the MnO2 + F⁺ + 2e⁻ channel in the electron ionization of gas-phase MnO2F was studied in r²SCAN-D4//ωB97X-D3(BJ) (remark: not checked against measurements; a ground state's spin is unsure), where its thermodynamic threshold energy at 0 K equals 22.20 eV. Within r²SCAN-D4//ωB97X-D3(BJ), the gas-phase dissociative electron attachment e⁻ + SiBr(NMe2)3 → SiBr(NMe2)2⁻ + NMe2 (remark: not checked against measurements) is found to have a thermodynamic threshold energy at 0 K of 2.18 eV. ion-pair production in the gas phase (e + VOBr → VO⁺ + Br⁻ + e) was studied in r²SCAN-D4//ωB97X-D3(BJ) (remark: not checked against measurements), where its thermodynamic threshold energy at 0 K equals 7.96 eV. Within PBE0-D3(BJ)//ωB97X-D3(BJ), the gas-phase dissociative electron attachment e⁻ + hfac → CF3CCHC(O)CF3⁻ + O (parent molecule: the neutral radical of the hexafluoroacetylacetonato ligand) (remark: not checked against measurements) is found to have a thermodynamic threshold energy at 0 K of 2.45 eV. the gas-phase dissociative ionization e⁻ + Ag(dmae) → Ag + dmae⁺ (rearranged) + 2 e⁻ (dmae: 2-dimethylaminoethoxo) was studied in B2GP-PLYP-D3(BJ)//ωB97X-D3(BJ) (remark: not checked against measurements), where its thermodynamic threshold energy at 0 K equals 7.01 eV. the gas-phase DEA reaction FeOCl + e⁻ → FeCl⁻ + O was studied in r²SCAN-D4//ωB97X-D3(BJ) (remark: not checked against measurements; a ground state's spin is unsure), where its thermodynamic threshold energy at 0 K equals 3.42 eV. the gas-phase dissociative electron attachment e⁻ + PMe2(NCO) → PMe2 + NCO⁻ was studied in ωB97M-V//ωB97X-D3(BJ) (remark: not checked against measurements), where its thermodynamic threshold energy at 0 K equals 0.43 eV. Within PBE0-D3(BJ)//ωB97X-D3(BJ), ion-pair production in the gas phase (e + ClO2 → ClO⁺ + O⁻ + e) (remark: not checked against measurements) is found to have a thermodynamic threshold energy at 0 K of 11.99 eV.